Calculated properties

Calculations on RbMnO2 [P-1] with r2SCAN+U yield a n(Rb 4p) per atom summed over filled states of 5.9, an occupied Rb 4p band center relative to the valence band maximum of -10.29 eV, a n(Mn 3d) per atom summed over filled states of 5.0, an occupied Mn 3d band center relative to the valence band maximum of -3.01 eV, a n(O 2p) per atom summed over filled states of 5.1 and an occupied O 2p band center relative to the valence band maximum of -2.39 eV. Calculations on Au2InBi [Pmmn] with r2SCAN yield a n(Au 5d) per atom summed over filled states of 9.6, an occupied Au 5d band centre relative to EF of -4.91 eV, a n(In 5s) per atom summed over filled states of 1.4, an occupied In 5s band centre relative to EF of -5.41 eV, a n(In 5p) per atom summed over filled states of 2.0 and an occupied In 5p band centre relative to EF of -3.56 eV. Calculations on Ba3Pt2Cu [Pnma] with r2SCAN yield a n(Ba 5p) per atom summed over filled states of 6.0, an occupied Ba 5p band centre relative to EF of -13.99 eV, a n(Pt 5d) per atom summed over filled states of 9.5, an occupied Pt 5d band centre relative to EF of -2.77 eV, a n(Cu 3d) per atom summed over filled states of 9.8 and an occupied Cu 3d band centre relative to EF of -2.75 eV. With r2SCAN+U, we obtain for LaUTiO6 [P-31c] a n(U 5f) per atom summed over filled states of 2.6, an occupied U 5f band center relative to the valence band maximum of -1.69 eV, a n(Ti 3d) per atom summed over filled states of 1.9, an occupied Ti 3d band center relative to the valence band maximum of -4.11 eV, a n(O 2p) per atom summed over filled states of 4.7 and an occupied O 2p band center relative to the valence band maximum of -3.24 eV. With r2SCAN+U, we obtain for Co3(P2O7)2 [P-1] a n(Co 3d) per atom summed over filled states of 6.9, an occupied Co 3d band center relative to the valence band maximum of -4.35 eV, a n(P 3p) per atom summed over filled states of 1.1, an occupied P 3p band center relative to the valence band maximum of -6.01 eV, a n(O 2p) per atom summed over filled states of 5.0 and an occupied O 2p band center relative to the valence band maximum of -3.65 eV. With r2SCAN+rVV10, we obtain for C20H16N4O16Yb2 [P-1] a n(Yb 4f) per atom summed over filled states of 13, an occupied Yb 4f band center relative to the valence band maximum of -1.81 eV, a n(C 2p) per atom summed over filled states of 2.4, an occupied C 2p band center relative to the valence band maximum of -5.30 eV, a n(O 2p) per atom summed over filled states of 4.8 and an occupied O 2p band center relative to the valence band maximum of -3.83 eV. Calculations on CaPt3Ge2 [C2/m] with r2SCAN yield a n(Pt 5d) per atom summed over filled states of 9.0, an occupied Pt 5d band centre relative to EF of -3.75 eV, a n(Ge 4s) per atom summed over filled states of 1.5, an occupied Ge 4s band centre relative to EF of -9.44 eV, a n(Ge 4p) per atom summed over filled states of 3.0 and an occupied Ge 4p band centre relative to EF of -4.15 eV. Calculations on La2YRh [Cmcm] with r2SCAN yield a n(Rh 4d) per atom summed over filled states of 8.3 and an occupied Rh 4d band centre relative to EF of -2.58 eV. Calculations on Ca2Pt4Sn3 [Cmce] with r2SCAN yield a n(Pt 5d) per atom summed over filled states of 9.2, an occupied Pt 5d band centre relative to EF of -3.48 eV, a n(Sn 5s) per atom summed over filled states of 1.5, an occupied Sn 5s band centre relative to EF of -8.08 eV, a n(Sn 5p) per atom summed over filled states of 2.9 and an occupied Sn 5p band centre relative to EF of -3.76 eV. With r2SCAN+rVV10, we obtain for NaCuThTe3 [Cmcm] a n(Cu 3d) per atom summed over filled states of 9.8, an occupied Cu 3d band center relative to the valence band maximum of -1.97 eV, a n(Th 6d) per atom summed over filled states of 2.5, a n(Th 5f) per atom summed over filled states of 0.6, an occupied Th 5f band center relative to the valence band maximum of -1.20 eV and a n(Te 5s) per atom summed over filled states of 1.7. Calculations on Ba2CeInSe5 [Cmc21] with r2SCAN+rVV10 yield a n(Ba 5p) per atom summed over filled states of 6.0, an occupied Ba 5p band center relative to the valence band maximum of -13.47 eV, a n(Ce 5d) per atom summed over filled states of 1.8, a n(Ce 4f) per atom summed over filled states of 1.2, an occupied Ce 4f band center relative to the valence band maximum of -0.26 eV and a n(In 5s) per atom summed over filled states of 1.0. Calculations on ordered Ba0.25Sr0.5Ca0.25 [F-43m] with r2SCAN yield a n(Ba 5p) per atom summed over filled states of 6.0 and an occupied Ba 5p band centre relative to EF of -14.57 eV.